Computed values

compound, case, theory, remark, result
alpha-cristobalite SiO2 (101) surface carrying 4.9 × 10¹⁴ single silanols/cm², "band of the Si-O stretch of OH bonded to Si (mixed with the bend of OH bonded to Ge; motion of the slab's own bonds; 4 modes per cell) at the reacting site before the step Ge-O-H* + Hf(NMe2)4 → Ge-O-Hf(NMe2)3* + HNMe2 (earlier: GeCl4 binds at O-H and loses Cl as HCl, then H2O replaces the grafted group's Cl with OH, releasing HCl (three times)), computational cell 1.6 nm² in area", r2SCAN+rVV10, not checked against measurements, IR intensity per cell from the dynamic dipole normal to the surface 280 km/mol
"diamond(111), with one H on each top C atom", "band of the rock of CH3 bonded to N (mixed with the antisymmetric Hf-N stretch of N bonded to two C and Hf; the 4th highest in wavenumber of 4 such; 3 modes per cell) at the reacting site after the step C-H* + Hf(NMe2)4 → C-Hf(NMe2)3* + HNMe2, 0.9 nm² cell", PBEsol, "not checked against measurements; the product may have lower forms; rough, from few k-points", in-plane IR intensity per cell (x + y) 120 km/mol
p(2×2) asymmetric-dimer phase of bare Si(100), "band of the bend of CH bonded to two C and Hf (the 2nd highest in wavenumber of 6 such; one mode per cell) at the reacting site after the step HfCp(NMe2)3 → Hf(C5H5)(NMe2)2* + NMe2*, computational cell 1.2 nm² in area", PBEsol, not checked against measurements; the product may have lower forms, IR intensity per cell from the dynamic dipole normal to the surface 0.0 km/mol
clean Mo(110), "band of the in-plane vibration of H bonded to three Mo (the lower in wavenumber of 2 such; one mode per cell) at the reacting site after the step SiHMe3 → SiMe3* + H*, computational cell 1.1 nm² in area", r2SCAN+rVV10, not checked against measurements; the product may have lower forms, IR intensity per cell from the dynamic dipole normal to the surface 0.0 km/mol